DFT results

DFT-PBEsol predicts that TaGa3 (I4/mmm) has a resistivity times mean free path, ρλ (in the basal plane) of 40.48 10⁻¹⁶ Ω m² and a resistivity times mean free path, ρλ (along c) of 32.57 10⁻¹⁶ Ω m². PBE+D3(BJ) gives rhombohedral TaS2 (tantalum disulfide) (R-3m) a resistivity times mean free path, ρλ (in the basal plane) of 9.461 10⁻¹⁶ Ω m² and a resistivity times mean free path, ρλ (along c) of 91.61 10⁻¹⁶ Ω m². DFT-PBEsol gives hexagonal Cu2La (P6/mmm) (at 6 gigapascals) a resistivity times mean free path, ρλ (in the basal plane) of 9.291 10⁻¹⁶ Ω m² and a resistivity times mean free path, ρλ (along c) of 14.15 10⁻¹⁶ Ω m². DFT-PBEsol gives tetragonal TaAl3 (tantalum trialuminide) (P4/mmm) a resistivity times mean free path, ρλ (in the basal plane) of 9.581 10⁻¹⁶ Ω m² and a resistivity times mean free path, ρλ (along c) of 17.39 10⁻¹⁶ Ω m². DFT-PBE gives rhombohedral Ti2N (dititanium nitride) (R-3m) a resistivity times mean free path, ρλ (in the basal plane) of 10.14 10⁻¹⁶ Ω m² and a resistivity times mean free path, ρλ (along c) of 7.049 10⁻¹⁶ Ω m². DFT-PBEsol gives trigonal WAlCP (P3m1) a resistivity times mean free path, ρλ (in the basal plane) of 14.28 10⁻¹⁶ Ω m² and a resistivity times mean free path, ρλ (along c) of 5.165 10⁻¹⁶ Ω m². DFT-PBEsol gives TiVC2 (R-3m) (on the lattice of TiTaC2) a resistivity times mean free path, ρλ (in the basal plane) of 11.73 10⁻¹⁶ Ω m² and a resistivity times mean free path, ρλ (along c) of 10.40 10⁻¹⁶ Ω m². PBE+D3(BJ) gives hexagonal MoTaSe4 (P-6m2) a resistivity times mean free path, ρλ (in the basal plane) of 22.14 10⁻¹⁶ Ω m², a resistivity times mean free path, ρλ (along c) of 243.9 10⁻¹⁶ Ω m² and a Poisson's ratio (Hill average) of 0.240. rev-vdW-DF2 gives hcp Zn (P63/mmc) a resistivity times mean free path, ρλ (in the basal plane) of 10.19 10⁻¹⁶ Ω m² and a resistivity times mean free path, ρλ (along c) of 7.836 10⁻¹⁶ Ω m². DFT-PBEsol predicts that tetragonal AlCoIrW (P4mm) (constrained to the TiIrCoAl lattice) has a resistivity times mean free path, ρλ (in the basal plane) of 7.265 10⁻¹⁶ Ω m² and a resistivity times mean free path, ρλ (along c) of 23.76 10⁻¹⁶ Ω m². DFT-PBE gives MoSiC2 (P-4m2) a resistivity times mean free path, ρλ (in the basal plane) of 7.637 10⁻¹⁶ Ω m² and a resistivity times mean free path, ρλ (along c) of 9.403 10⁻¹⁶ Ω m². DFT-PBE gives L10 PtZn (constrained to the FePt lattice) a resistivity times mean free path, ρλ (in the basal plane) of 10.02 10⁻¹⁶ Ω m² and a resistivity times mean free path, ρλ (along c) of 7.341 10⁻¹⁶ Ω m². DFT-PBE predicts that tetragonal CuAl3 (I4/mmm) has a resistivity times mean free path, ρλ (in the basal plane) of 6.149 10⁻¹⁶ Ω m² and a resistivity times mean free path, ρλ (along c) of 6.827 10⁻¹⁶ Ω m². DFT-PBE gives tetragonal In (indium) (I4/mmm) (at 2 gigapascals) a resistivity times mean free path, ρλ (in the basal plane) of 6.864 10⁻¹⁶ Ω m² and a resistivity times mean free path, ρλ (along c) of 7.609 10⁻¹⁶ Ω m². DFT-PBE gives trigonal CuAgIrRu (P3m1) a resistivity times mean free path, ρλ (in the basal plane) of 5.994 10⁻¹⁶ Ω m² and a resistivity times mean free path, ρλ (along c) of 14.51 10⁻¹⁶ Ω m². DFT-PBEsol gives hexagonal NiMo (P-6m2) a resistivity times mean free path, ρλ (in the basal plane) of 5.221 10⁻¹⁶ Ω m² and a resistivity times mean free path, ρλ (along c) of 6.528 10⁻¹⁶ Ω m². DFT-PBEsol gives rhombohedral NbHfCN (R3m) a resistivity times mean free path, ρλ (in the basal plane) of 7.772 10⁻¹⁶ Ω m² and a resistivity times mean free path, ρλ (along c) of 13.65 10⁻¹⁶ Ω m². DFT-PBE predicts that L10 PtCo (alternating spin-up and spin-down (001) planes) has a resistivity times mean free path, ρλ (in the basal plane) of 7.717 10⁻¹⁶ Ω m², a resistivity times mean free path, ρλ (along c) of 10.07 10⁻¹⁶ Ω m² and an energy relative to the ferromagnetic start of 34.08 meV per Co atom. vdW-DF-C09 gives L10 AuAg (P4/mmm) a resistivity times mean free path, ρλ (in the basal plane) of 8.721 10⁻¹⁶ Ω m², a resistivity times mean free path, ρλ (along c) of 9.884 10⁻¹⁶ Ω m², a Poisson's ratio (Hill average) of 0.385, a longitudinal speed of sound in a polycrystal of 3.563 km/s, a transverse speed of sound in a polycrystal of 1.539 km/s and an elastic Debye temperature of 201.1 K. DFT-PBE gives tetragonal cesium superoxide (I4/mmm) a resistivity times mean free path, ρλ (in the basal plane) of 24.79 10⁻¹⁶ Ω m² and a resistivity times mean free path, ρλ (along c) of 8.857 10⁻¹⁶ Ω m². DFT-PBEsol gives tetragonal Ga2PtRh (P4/mmm) a resistivity times mean free path, ρλ (in the basal plane) of 7.789 10⁻¹⁶ Ω m² and a resistivity times mean free path, ρλ (along c) of 20.88 10⁻¹⁶ Ω m². DFT-PBE gives Co2CuAg (P3m1) a resistivity times mean free path, ρλ (in the basal plane) of 7.758 10⁻¹⁶ Ω m² and a resistivity times mean free path, ρλ (along c) of 13.49 10⁻¹⁶ Ω m². optB88-vdW gives white tin (tin) a resistivity times mean free path, ρλ (in the basal plane) of 7.906 10⁻¹⁶ Ω m² and a resistivity times mean free path, ρλ (along c) of 9.707 10⁻¹⁶ Ω m². DFT-PBE gives AlB2-type niobium diboride (at 5 gigapascals) a resistivity times mean free path, ρλ (in the basal plane) of 6.030 10⁻¹⁶ Ω m² and a resistivity times mean free path, ρλ (along c) of 5.864 10⁻¹⁶ Ω m².